We ran DFT (PBE) on tetragonal sodium lanthanum titanate (space group P4/mmm, no. 123) (remark: doubtful: it includes the strain energy of another functional's geometry) and found that its formation energy is -3.02 eV/atom.
We ran DFT (PBEsol) on tetragonal AuCuCl2 (space group P4/mmm, no. 123) (on the lattice of AgCuCl2) and found that its mean Fermi velocity is 3.172 10⁵ m/s.